{"compound": "La1 Ni1 Zn1", "space_group": "No. 62", "system": "(101) face", "method": "r²SCAN", "remark": "on (101), next to La and Ni", "kinetic barrier to dissociation of surface-bound N2 with the r2SCAN meta-GGA [eV]": 0.61, "r2SCAN TS energy for N2 dissociation relative to the gas-phase molecule and clean surface [eV]": -0.55, "E_FS(N2 dissociation, adjacent fragments, r²SCAN) [eV]": -1.94}